At the r²SCAN level, rhombohedral Al3Co8Mn4Ge (space group R-3m, no. 166) shows a local magnetic moment on Ge of -0.05 Bohr magnetons.
According to r2SCAN+U, cubic Fe3CuSr4O12 (space group Im-3m, no. 229) has a net magnetization of 0.5 μB/atom.
According to r2SCAN+rVV10, monoclinic AlYSe3 (space group Pm, no. 6) has an occupation n_4d per Y atom of 1.8, an occupation n_3p per Al atom of 1.7, an occupation n_4p per Se atom of 4.6 and a centre of gravity of the occupied Se 4p states with respect to the top of the valence band of -1.99 eV.
At the r²SCAN level, triclinic AuPtF6 (space group P-1, no. 2) shows a net magnetization of 0.10 T.
At the r²SCAN level, Ni9GaSi2 (space group P4/mmm) shows an unscreened free-electron (Drude) plasma energy of 2.25 eV, a minimum unscreened ħω_p over polarizations of 2.14 eV, a lowest plasmon energy of 19.50 eV, a −Re(ε)/Im(ε) at a wavelength of 633 nm of 0.48, a solar absorptance of an opaque sample of 32 % and a luminous transmittance of a 10 nm thick film of 17 %.
According to r²SCAN, Au3Sn4As (space group Cmmm) has a main component V_zz of the EFG tensor at As of -2.05 ×10²¹ V/m², an electric field gradient asymmetry η at the arsenic nucleus of 0.36, a magnitude of C_Q(As) of 15.4 MHz and an As NQR frequency ν_NQR (highest line) of 7.87 MHz.
At the r2SCAN+rVV10 level, orthorhombic UPd3Cs2Se6 (space group Fmmm, no. 69) shows a first-neighbor distance r(Pd–Se) of 2.46 angstrom, a first-neighbor distance r(U–Se) of 2.84 angstrom and a first-neighbor distance r(Cs–Se) of 3.48 angstrom.
At the r²SCAN level, triclinic Cu2K3HP4O14 (space group P-1, no. 2) shows an a-axis electron effective mass of 7.5 m0.